TPSS predicts that potassium hexafluoroaurate [R-3m, #166] has a calculated VBM–CBM gap of 2.5 eV.
DFT (PBEsol) predicts that GaMnSi [I4/mmm, #139] (under biaxial strain of +1% in the (001) plane) has a calculated VBM–CBM gap of 0.0 eV.
HSE06 hybrid DFT gives Pt6SbZn [Fm-3m, #225] a calculated VBM–CBM gap of 0.0 eV.
AM05 predicts that ordered Hf0.5Zr0.5Au2CuZn2 [C2/m, #12] has a calculated VBM–CBM gap of 0.0 eV.